Calculated properties

[RPBE//rev-vdW-DF2] N2O/Ir(111) (methylcyclopentadienyl precoverage 1.9 nm⁻²), slab cell with a surface area of 1.61 nm² (remark: the same calculation in rev-vdW-DF2 missed its lab check on clean surfaces): ΔE_ads (negative for stable adsorption) = 0.12 eV
[RPBE on rescaled rev-vdW-DF2 geometries] O diffusion away from the bulk at the Si-terminated TaSi2(10-12) surface, most weakly bound atom of a 4.9 atoms/nm² O adlayer (5 per cell), the rest remaining adsorbed, from its most stable site at a depth of 2.15–4.3 Å to its most stable subsurface site within 2.15 Å of the surface (remark: not checked against measurements; not the effective barrier, as the route passes a lower minimum that would trap the atom): energy of the saddle point relative to the starting site, without zero-point energy = 0.26 eV
[PBEsol on r2SCAN geometries] ScAl [Pm-3m, #221], Ta diffusing by the vacancy mechanism, substitutional on the Sc site, paired with V_Sc (remark: not checked against measurements): solute–vacancy binding energy (positive = attractive) = 0.19 eV
[DFT (r2SCAN)] an extra Sn atom in amorphous ZrO2, charge 0, mean over cells' lowest sites (remark: a learned potential made the glass): QTAIM charge of Sn = 0.61 e, total magnetisation = 0.0 μB
[HISS] rutile TiO2 [P42/mnm], vacancy of Ti, net spin 0 μB at charge -2 and 1 μB at charge -3, in a metastable form at charge -3 (remark: one charge is never the lowest (negative U); depends on the cell's size): ΔQ (-2/-3) = 1.29 amu^½ Å, largest atomic displacement between the -2 and -3 charge states = 0.12 angstrom
[HSE06 on r2SCAN+rVV10 geometries] 6-layer WSe2 with AbA BcB CaC AbA CaC AbA stacking, stacking listed bottom to top, anions in uppercase (remark: not checked against measurements): theoretical electronic band gap = 1.60 eV
[hybrid DFT (HSE06)] zinc-blende InP [F-43m, #216], P_In–P_In center, charge +1, spin 1/2, about C1 symmetry, nucleus: P with 4 In at 2.56 to 2.59 Å, 4.21 Å from the atom with the most spin (remark: this charge is never the stable one; the isotropic part lacks core polarization): A_iso(³¹P) = 95.1 MHz, anisotropic part of the ³¹P hyperfine tensor, (A∥ − a_iso)/2 = 7.93 MHz
[hybrid DFT (HSE06)] α-Al2O3 [R-3c], Hf on Al's site next to La on Al's site, charge +2, spin 1/2, about C1 symmetry, nucleus: O with 4 Al at 1.85 to 1.97 Å, 2.58 Å from the atom with the most spin: ¹⁷O HFC principal value A_ii (lowest in magnitude) = 1.31 MHz, ¹⁷O A-tensor eigenvalue of intermediate magnitude = 1.34 MHz, principal component of A(¹⁷O) with the largest absolute value = -13.0 MHz, core spin-polarisation contribution to A_iso(¹⁷O) = 3.75 MHz
[transition-state theory on PBEsol with r2SCAN+rVV10's prefactor] a single Hf adatom at a close-packed step of W(110) (remark: the same calculation in r2SCAN+rVV10 missed its lab check on barriers): ledge-diffusion hop rate per path along the step bottom at 25 °C = 26 s⁻¹, ledge-diffusion hop rate per path along the step bottom at 100 °C = 3900 s⁻¹, ledge-diffusion hop rate per path along the step bottom at 250 °C = 1.2e+06 s⁻¹, ledge-diffusion hop rate per path along the step bottom at 400 °C = 2.8e+07 s⁻¹
[a mean-field microkinetic model on RPBE//rev-vdW-DF2 (worse than guessing on published processes)] molybdenum thermal ALD on the Mo(111) surface by alternating MoO2Br2 and CH3OH pulses, doses: 10 Pa for 2 s then 100 Pa for 10 s, with 5 s purges (remark: this model missed its lab check; a real surface may go on oxidising; no growth of Mo; that may be false, as this functional puts deposition too far uphill): net Mo gain per ALD cycle at a substrate temperature of 100 °C = 0.00 atoms/nm², net Mo gain per ALD cycle at a substrate temperature of 200 °C = 0.00 atoms/nm², net Mo gain per ALD cycle at a substrate temperature of 300 °C = 0.00 atoms/nm², net Mo gain per ALD cycle at a substrate temperature of 400 °C = -0.028 atoms/nm²
[r2SCAN+rVV10] WS2 [P6_3/mmc, #194], 2H, uniaxial tensile stress along [10-10]: small-strain Young's modulus = 242 GPa
[r2SCAN+rVV10] amorphous Ga2O3 network, reaction Ga-O + H2 → Ga-H + H-O of one molecule with one Ga-O bond, after reaction at a single typical 1.87 Å bond, target Ga originally 4-fold coordinated by O, leaving O 3-fold by Ga at 111° and 121° to the bond (remark: a learned potential made the glass; other bonds change too; reducing the cations instead may be far more favourable): distance between the attacked Ga and the leaving O = 3.12 angstrom, Ga(attacked)–H(attacking, from the molecule) distance = 1.88 angstrom, distance between the attacking H of the molecule and the transferred H = 3.72 angstrom, distance of the transferred hydrogen atom from the leaving oxygen atom = 0.98 angstrom
[PBEsol on r2SCAN geometries] Ru2Al3 [I4/mmm, #139], Co_Ru center, rich limits from the elemental reference phases or the onset of spontaneous vacancy formation, neglecting secondary compound phases (remark: not checked against measurements): dissolution energy of Co from bulk Co (Ru-rich) = 0.41 eV, dissolution energy of Co from bulk Co (Al-rich) = -1.26 eV
[transition-state theory on HSE06-D3(BJ)//r2SCAN+rVV10] α-cristobalite SiO2(101) with a single-silanol surface concentration of 4.9 × 10¹⁴ cm⁻², reaction Sn-O-H* + GaMe3 → Sn-O-GaMe2* + CH4 (next cycle's ligand exchange; following O-H* + SnCl4 → O-SnCl3* + HCl and then O-SnCl3* + H2O → O-SnCl2(OH)* + HCl and then O-SnCl2(OH)* + H2O → O-SnCl(OH)2* + HCl and then O-SnCl(OH)2* + H2O → O-Sn(OH)3* + HCl; the grafted Sn is bonded to one O and one OH of the surface), A_cell = 1.63 nm² (remark: r2SCAN+rVV10 missed its lab check on barriers; the starting surface has a lower form): log10(r/s⁻¹) per free site from the gas at 1 Torr and 100 °C = 2.4, log10(r/s⁻¹) per free site from the gas at 1 Torr and 200 °C = 2.0, log10(r/s⁻¹) per free site from the gas at 1 Torr and 300 °C = 1.7, log10(r/s⁻¹) per free site from the gas at 1 Torr and 400 °C = 1.6, log_10 k(100 °C) for barrier crossing by the adsorbed reactant (k in s⁻¹) = 2.4, log_10 k(200 °C) for barrier crossing by the adsorbed reactant (k in s⁻¹) = 4.5
[r2SCAN+rVV10 + transition-state theory with a kT/h prefactor] normal Si–N bond at the polar-face nitrided SiO2/4H-SiC interfaces, 0.3 Å into the amorphous SiO2 from interface 1, the Si face, (0001), of 4H-SiC against nitrided SiO2, total charge 0, reaction: Si-N + HF → Si-F + H-N (remark: one path at one site in one model; an end point may not be fully relaxed; more than one step, with one saddle converged; not checked against measurements): log10(k_rev/s⁻¹) with zero-point energy correction at 125 °C = 2.7, log10(k_rev/s⁻¹) with zero-point energy correction at 400 °C = 7.1
[r2SCAN on HSE06 geometries] wurtzite ZnO [P6_3mc, #186], Cu_Zn–S_O center, charge 0, spin 1/2, about Cs symmetry, nucleus: O with 4 Zn at 1.96 to 1.98 Å, 5.33 Å from the atom with the most spin, mean of 2 alike: e²qQ/h for ¹⁷O = 0.69 MHz, net unpaired spin inside the atomic Voronoi polyhedron = 0.007 electrons
[RPBE on r2SCAN geometries] H-terminated Si(111) with 5.2 H per nm² replaced by Cl, one impact of a neutral 25 eV Ar atom, straight down the normal, aimed 1.16 Å off the Cl atom sitting 2.0 Å above the top and 1.16 Å off the Si atom sitting 0.1 Å below the top, slab at 0 K (remark: not checked against measurements; one trajectory, not a mean): E_final − E_initial (relaxed slab + outgoing species at rest vs. untouched slab + free projectile) = 3.73 eV
[PBE0-D3(BJ) on r2SCAN+rVV10 geometries] amorphous Si2N2O network, reaction Si-N + CH3OH → Si-OCH3 + H-N of one molecule with one Si-N bond, mean of representative bonds, n = 3 (remark: the same calculation in r2SCAN+rVV10 missed its lab check on reaction energies; a learned potential made the glass; at some sites the attacked bond doesn't fully break): energy change on reaction, starting from the free gas and the gas-free glass (negative when favoured) = 2.01 eV
[DFT (r2SCAN)] 3C-GaP, Ir_Ga center, spin-polarized, total moment 1 μB at charge state +1 and 0 μB at charge state 0 (remark: the spin is unsure; from an extrapolated curve; such barriers missed their lab check, and real ones can be far lower): height of the crossing point above the initial-state minimum in the configuration coordinate diagram, hole capture at q = 0 = 0.11 eV
[DFT (r2SCAN)] amorphous In-Zn mixed oxide with a molar In-to-Zn ratio of 1:3, O atom (bonded to 1 In and 3 Zn; 3.13 Å from the defect) at an O vacancy holding one H (charge -1; as H on metal; the missing O was bonded to 1 In and 3 Zn; nearest metals Zn at 1.5 Å, Zn at 1.9 Å, In at 2.2 Å, Zn at 2.7 Å and Zn at 2.9 Å) (remark: such values missed their lab check; a learned potential made the glass; it may ionize in a larger cell; metals trap two of the electrons, and in HSE06 such forms are almost never as stable as charge +1; the sign means little, as η is near 1): ¹⁷O NMR quadrupolar coupling parameter C_Q = -2.65 MHz, η_Q = 0.99
[one-shot HSE06 on r2SCAN+rVV10 orbitals and geometries] a free-standing (11-20) film of 8 cation layers cut from hexagonal (P-3m1) La2O3, indexed on a 3.9 × 3.9 × 6.1 Å cell, with 4 H2O taken up on each face per 41 Å² cell (remark: the same calculation in r2SCAN+rVV10 missed its lab check): surface energy per unit area (mean of both faces, relative to the crystal and free H2O at 0 K) = -0.72 J/m2, [E(slab + n H2O) − E(bare slab) − n E(H2O)]/n = -1.140 eV
[PBEsol ΔSCF on r2SCAN+rVV10 geometries] bare Ta(110) slab, O atom (bonded to 3 Ta of the surface) of reacted NO (split into N (on Ta) and O (on Ta)), θ = 0.81 nm⁻² (remark: other products may be lower): BE(O 1s) relative to the Fermi edge with single-line experimental calibration = 530.79 eV
[optB88-vdW//rev-vdW-DF2] splitting of surface-bound H2O into surface-bound OH and one hydrogen adatom on rhodium (211) precovered with methylcyclopentadienyl at an areal density of 1.7 nm⁻², slab cell with a surface area of 1.78 nm² (remark: the same calculation in rev-vdW-DF2 missed its lab check on clean surfaces' barriers; the layer has a lower arrangement that the search missed; counts from the reactant's rearranged layer; any barrier to entering the layer is left out): transition-state energy relative to the gas-phase reactant = 0.08 eV
[optB88-vdW//rev-vdW-DF2] the reaction Ni(iPr-dad)2(g) + 12 HCOOH(g) → Ni(s) + 4 HCN(g) + 24 CO(g) + 26 H2(g), iPr-dad: 1,4-diisopropyl-1,4-diazabutadiene (remark: this method missed its lab check, putting depositions too far uphill): reaction energy without zero-point or thermal corrections = 37.27 eV, free energy change of the reaction at 200 °C, 1 bar of each gas = 3.00 eV, free energy change of the reaction at 300 °C, 1 bar of each gas = -2.71 eV, free energy change of the reaction at 400 °C, 1 bar of each gas = -8.47 eV
[hybrid DFT (HSE06)] wurtzite BeO [P6_3mc, #186], H_i center, spin-polarized, total moment 0 μB at charge state +1 and 1 μB at charge state 0, not the lowest-energy structure but a metastable one at charge state 0 (remark: one charge is never the lowest (negative U)): E(+/0) - E_VBM = 6.93 eV, E_CBM - E(+/0) = 2.63 eV
[r2SCAN+rVV10] hydroxyl-covered monoclinic ZrO2(-111) with a bridging OH density of 4.5 × 10¹⁴ cm⁻², surface O atom (bonded to Zr, and to B of the adsorbate; accepting an H bond from O; 0.3 Å above the adsorbate-free surface's top heavy atom) beside the adsorbed product of the step O-H* + BCl3 → O-BCl2* + HCl, θ = 0.75 nm⁻² (remark: the product may have lower forms): internuclear distance of the oxygen-zirconium bond = 2.07 angstrom, O–B(ads) bond length = 1.36 angstrom, H···acceptor distance of the hydrogen bond accepted from O = 2.27 angstrom
[hybrid DFT (HSE06)] CaF2 [Fm-3m, #225], Y_Ca center, spin-polarized, total moment 1 μB at charge state 0 and 0 μB at charge state -1, not the lowest-energy structure but a metastable one at charge state 0 (remark: one charge is never the lowest (negative U); such values missed their lab check): emission linewidth at 0 K for hole capture by the -1 charge state = 0.58 eV
[optB86b-vdW on r2SCAN geometries] RuSi [Pm-3m, #221], Ti_Ru center: μ(Ti) = 0 μB
[DFT (r2SCAN)] freestanding monolayer h-BN, recoil ejection of N from the surface, recoil of the topmost N atom (3 N-B bonds to the surface) at 50° to the outward normal, random open azimuth, 4.06 nm² supercell at 0 K: mean length of its N-B bonds to the surface before the kick = 1.44 angstrom, Bader charge on the kicked N atom before the kick = -2.22 e, mean Bader charge on the bonded B neighbors before the kick = 2.22 e
[HSE06 on r2SCAN geometries] amorphous In-Ga mixed oxide with a molar In-to-Ga ratio of 1:1, Ga atom (bonded to 6 O; 3.74 Å from the defect) at an O vacancy with one H 3.2 Å away (charge -1; as H on metal; the missing O was bonded to 3 In and 1 Ga; the metals nearest to the vacant site are Ga at 1.7 Å, In at 1.8 Å, In at 2.5 Å, Ga at 3.6 Å and Ga at 3.7 Å) (remark: such values missed their lab check; a learned potential made the glass; metals trap two of the electrons, and in HSE06 such forms are almost never as stable as charge +1): gallium-71 quadrupolar coupling C_Q = -15.2 MHz
[DFT (r2SCAN)] amorphous Ga-Zn oxide (Ga:Zn = 1:1), O atom (bonded to 2 Ga and 1 Zn; 3.72 Å from the defect) at an O vacancy with one H 2.4 Å away (charge -1; as H on metal; the missing O was bonded to 1 Ga and 2 Zn; the metals nearest to the vacant site are Ga at 1.4 Å, Zn at 1.6 Å, Zn at 1.7 Å, Ga at 3.3 Å and Ga at 3.4 Å) (remark: such values missed their lab check; a learned potential made the glass; metals trap two of the electrons): ¹⁷O NMR quadrupolar coupling parameter C_Q = 6.20 MHz, η_Q = 0.46
[hybrid DFT (HSE06)] B1 MgO, C_O center, spin-polarized, total moment 1 μB at charge state -1 and 0 μB at charge state -2: E(-/2-) - E_VBM = 4.86 eV, E_CBM - E(-/2-) = 1.68 eV